DFT results

With GGA-PBEsol, we obtain for the (010) surface of NaSc2AgO4 in C2/m (8.0 Å film) a calculated bandgap energy of 2.62 eV.

Calculations on Ta3NbAs4P4 in Cm with GGA-PBEsol yield a V/N of 16.7 A^3/atom.